Calculated properties

formula; space group; system; theory; theoretical band gap [eV]
CaYPt4In2 (11-20) surface; P-6m2, No. 187; 11.3 Å slab; HSE06 hybrid DFT; 0.00